DFT results

TlPt8Ba3 [R3m, no. 160], (01-15) facet
functional: PBEsol
surface energy γ: 1.1 J/m2

Bi3GeS6 [Cmc21, no. 36], (021) facet
functional: r²SCAN+rVV10
surface energy γ: 0.3 J/m2